a-Al2O3 (7.2 OH/nm²), full inhibitor layer of aniline (bound by aniline + OH* → C6H6N* + H2O), lateral cell area 1.11 nm², 4.5 molecules per square nanometre / r2SCAN+rVV10 (remark: one patch of a glass that a learned potential made; the full layer is unfavourable at 200 °C and 100 Pa; the slab has a lower form) / mean length of the N-Al bonds to the surface 1.93 Å / mean Bader charge of a molecule's largest adsorbed fragment -0.83 e / change in the cell's dipole moment from the uninhibited surface (positive if its positive end points outward) -0.28 e Å